First-principles data

When a single Mo adatom on Cu(100) with a quarter monolayer of Cl is calculated with transition-state theory on RPBE (remark: not checked against measurements; the added element's arrangement is assumed; the prefactor is assumed, and may be tenfold off), the single-path hopping rate in the most favorable direction at 25 °C is 1.9e-19 s⁻¹, the single-path hopping rate in the most favorable direction at 100 °C is 5e-13 s⁻¹, the single-path hopping rate in the most favorable direction at 250 °C is 1.2e-05 s⁻¹ and the single-path hopping rate in the most favorable direction at 400 °C is 0.15 s⁻¹.

We ran transition-state theory on r2SCAN+rVV10 on an isolated Ru adatom on Ru(0001) with 0.25 ML of Ta substituted into the surface layer (remark: not checked against measurements; functionals disagree on its spin; the added element's arrangement is assumed) and found that its single-path hopping rate in the most favorable direction at 25 °C is 2200 s⁻¹, its single-path hopping rate in the most favorable direction at 100 °C is 150000 s⁻¹, its single-path hopping rate in the most favorable direction at 250 °C is 1.7e+07 s⁻¹ and its single-path hopping rate in the most favorable direction at 400 °C is 2.5e+08 s⁻¹.

We ran transition-state theory on r2SCAN+rVV10 on a single Ir adatom on Ta(110) under 1.5% of biaxial compression (remark: not checked against measurements) and found that its single-path hopping rate in the most favorable direction at 25 °C is 0.18 s⁻¹, its single-path hopping rate in the most favorable direction at 100 °C is 70 s⁻¹, its single-path hopping rate in the most favorable direction at 250 °C is 61000 s⁻¹ and its single-path hopping rate in the most favorable direction at 400 °C is 2.6e+06 s⁻¹.

We ran transition-state theory on r2SCAN+rVV10 on an isolated Ir adatom on Ir(111) with 0.25 ML of Pt substituted into the surface layer (remark: not checked against measurements; the added element's arrangement is assumed) and found that its single-path hopping rate in the most favorable direction at 25 °C is 0.0022 s⁻¹, its single-path hopping rate in the most favorable direction at 100 °C is 2.3 s⁻¹, its single-path hopping rate in the most favorable direction at 250 °C is 6700 s⁻¹ and its single-path hopping rate in the most favorable direction at 400 °C is 550000 s⁻¹.

We ran transition-state theory on PBEsol on a single Cu adatom on one layer of pseudomorphic Ir on Rh(111) (remark: not checked against measurements; the added element's arrangement is assumed; only a scale, as the barrier is under 3 kT) and found that its single-path hopping rate in the most favorable direction at 400 °C is 1.5e+11 s⁻¹.

We ran transition-state theory on RPBE with r2SCAN+rVV10's prefactor on a single Ru adatom on Mo(110) with Ga in a quarter of its top layer (remark: not checked against measurements; the added element's arrangement is assumed) and found that its single-path hopping rate in the most favorable direction at 25 °C is 0.00020 s⁻¹, its single-path hopping rate in the most favorable direction at 100 °C is 0.31 s⁻¹, its single-path hopping rate in the most favorable direction at 250 °C is 1400 s⁻¹ and its single-path hopping rate in the most favorable direction at 400 °C is 140000 s⁻¹.

When an isolated W adatom on W(110) with 0.25 ML of Ti substituted into the surface layer is calculated with transition-state theory on r2SCAN+rVV10 (remark: not checked against measurements; the added element's arrangement is assumed), the single-path hopping rate in the most favorable direction at 25 °C is 1.1e-15 s⁻¹, the single-path hopping rate in the most favorable direction at 100 °C is 3.6e-10 s⁻¹, the single-path hopping rate in the most favorable direction at 250 °C is 0.00065 s⁻¹ and the single-path hopping rate in the most favorable direction at 400 °C is 1.9 s⁻¹.

When a single gold adatom on the hydrogen-terminated (111) surface of silicon (one hydrogen atom per top-layer atom) is calculated with transition-state theory on rev-vdW-DF2 (remark: the same calculation in r2SCAN+rVV10 missed its lab check on barriers; it has partly or wholly broken a bond of the surface; the program warned about an electronic state; the prefactor is assumed, and may be tenfold off), the single-path hopping rate in the most favorable direction at 25 °C is 1100 s⁻¹, the single-path hopping rate in the most favorable direction at 100 °C is 130000 s⁻¹, the single-path hopping rate in the most favorable direction at 250 °C is 3.1e+07 s⁻¹ and the single-path hopping rate in the most favorable direction at 400 °C is 6.8e+08 s⁻¹.

We ran transition-state theory on RPBE on a single Au adatom on Co(0001) (remark: the same calculation in r2SCAN+rVV10 missed its lab check on barriers; only a scale, as the barrier is under 3 kT) and found that its single-path hopping rate in the most favorable direction at 25 °C is 5.5e+10 s⁻¹, its single-path hopping rate in the most favorable direction at 100 °C is 9.8e+10 s⁻¹, its single-path hopping rate in the most favorable direction at 250 °C is 1.9e+11 s⁻¹ and its single-path hopping rate in the most favorable direction at 400 °C is 2.7e+11 s⁻¹.